DFT results

According to DFT (r2SCAN), TaPt7Si8 (Pm, monoclinic) has an avg. NN distance at the Ta site (10 neighbors) of 2.722 Å.